{"formula": "TiAu2Al", "sg": "P4/mmm", "xc": "SevenNet-l3i5 (machine-learned potential)", "remark": "doubtful: it relaxed to a cell whose proportions differ from the given one's by over 8%", "lowest q = 0 optical phonon frequency ν_opt (minus sign if imaginary) [cm⁻¹]": 47.71}
{"formula": "Ca2Au2STeF2", "sg": "P4mm", "xc": "r²SCAN+rVV10", "lowest q = 0 optical phonon frequency ν_opt (minus sign if imaginary) [cm⁻¹]": -93.83}